DFT results

Ti5RuPd4 (P4/mmm) by r2SCAN => density of states at the Fermi level 0.79 per eV per atom
C5H5F5O2Zn (P-1) by r²SCAN+rVV10 shifted to the HSE06 gap => direct optical absorption onset E_onset at 1 μm⁻¹ 4.46 eV, calculated blueshift of the absorption onset from the bandgap 0.06 eV, direct optical absorption onset E_onset at 10 μm⁻¹ 4.65 eV, linear absorption coefficient (direct transitions, 589 nm) 0.00 per μm, theoretical maximum power conversion efficiency of a 0.5 μm thick solar cell from direct absorption 0.0 %
LiAg5Br6 (P3m1) by r²SCAN+rVV10 => 4d orbital population per Ag atom (occupied states) 9.9, normalized first moment of the occupied Ag 4d projected density of states about the VBM -2.83 eV, 4p orbital population per Br atom (occupied states) 5.5, normalized first moment of the occupied Br 4p projected density of states about the VBM -2.82 eV
CaAu6Sb2 (C2/m) by r2SCAN => average atomic basin volume of calcium from Bader analysis 14.0 Å³, average atomic basin volume of gold from Bader analysis 24.4 Å³, average atomic basin volume of antimony from Bader analysis 21.9 Å³
Y6PtAs2Se3 (C2/m) by r2SCAN => volume 24.5 Å^3/atom
MnIr2Zn (Fm-3m) by r2SCAN => magnetic moment 0.00 μ_B/atom
Ca4MgAu (C2/c) by r2SCAN => Re εr at 633 nm wavelength -10, imaginary part of the relative permittivity at 633 nm 5.7
LaSc2Fe (P4/mmm) by r2SCAN => minimum Sc–Fe interatomic distance 2.77 Å, NN La–La separation 3.28 Å